Simulation summary

Crystal, Symmetry, System, Theory, Remark, Result
abstraction reaction Ni(dmap)2(g) + H(g) → Ni(CH₃N(CH₂)CH₂CH(CH₃)O)(dmap)(g) + H₂(g), -, dmap: 1-dimethylamino-2-propoxide, transition-state theory with Eckart tunneling on PBE0-D3(BJ)//ωB97X-D3(BJ), not checked against measurements; spin-contaminated, log₁₀[k∞(100 °C)/(cm³ molec⁻¹ s⁻¹)] -12.8; log₁₀[k∞(200 °C)/(cm³ molec⁻¹ s⁻¹)] -12.3; log₁₀[k∞(300 °C)/(cm³ molec⁻¹ s⁻¹)] -12.0; log₁₀[k∞(400 °C)/(cm³ molec⁻¹ s⁻¹)] -11.7
clean Si(001)-(2×1) surface, -, "band of the Si-Si stretch of SiH2 bonded to C and Si (mixed with the motion of the slab's own bonds; one mode per cell) at the reacting site after the step SiH3CH3(g) → SiH2CH3* + H* (at the two atoms of one dimer (bare Si and bare Si)), 2.4 nm² cell", rev-vdW-DF2, the product may have lower forms, mean length of the bonds involved in the stretch 2.347 Å
the gas-phase dissociative electron attachment e⁻ + Me2S2 → CH3SS⁻ + CH3, -, parent molecule: dimethyl disulfide, CCSD(T)//ωB97X-D3(BJ), not checked against measurements, thermochemical threshold at 0 K 0.73 eV
reaction Rh(C2H4)2(Cp)* → Rh(cyclo[CCHCHCHCH])(C2H4)2* + H* on Si-terminated MnP-type RhSi(011) (axes b < a < c), -, -, optB88-vdW//rev-vdW-DF2, the same calculation in rev-vdW-DF2 missed its lab check, activation energy (Ea) relative to the adsorbed reactant state 0.71 eV; transition-state energy relative to the gas-phase reactant -0.36 eV
Zn diffusion along the Σ5 (310)[001] symmetric tilt grain boundary in fcc Cu, -, -, DFT-PBEsol, the same calculation in r2SCAN missed its lab check, Q along [001] (formation + migration) 0.81 eV
Ge, #227, "periodically ordered alloy containing 1 Ti_Ge per 16 Ge lattice sites, neutral Ge15Ti cell of symmetry F-43m, in tension along [111], other stresses relaxed", DFT-r2SCAN, -, spacing of the Ge-Ge neighbours stretched most by the load at 12.5% strain in tension 2.752 Å; spacing of the Ge-Ge neighbours stretched most by the load at 15% strain in tension 2.832 Å; spacing of the Ge-Ge neighbours stretched most by the load at 17.5% strain in tension 2.933 Å; spacing of the Ge-Ge neighbours stretched most by the load at 18.6% strain in tension 2.985 Å; spacing of the Ge-Ge neighbours stretched most by the load at 20% strain in tension 3.063 Å
free pair of neutral chlorine and thallium atoms, -, "lowest electronic state found, classical scattering by the repulsive part of the potential, Cl striking Tl at rest, by laboratory energy", scalar-relativistic r2SCAN, not checked against measurements, nuclear stopping power per unit atomic number density at 117 eV 133 eV Å²; nuclear stopping power per unit atomic number density at 352 eV 246 eV Å²; nuclear stopping power per unit atomic number density at 1173 eV 445 eV Å²; nuclear stopping power per unit atomic number density at 3520 eV 682 eV Å²
gas-phase ion-pair formation e⁻ + Si(nPr)(OMe)2 → Si(OMe)2⁺ + nPr⁻ + e⁻, -, -, r2SCAN-D4//ωB97X-D3(BJ), not checked against measurements, thermochemical threshold at 0 K 10.11 eV